Calculated properties

formula & space group & method & remark & result \\
\hline
Al4C2SSe & I-4 & DFT-LDA & - & volume 15 Å³ per atom \\
Cd$_{5}$Cu & Pmmm, orthorhombic & HSE & without LO-TO splitting & highest zone-center phonon 141 cm⁻¹ \\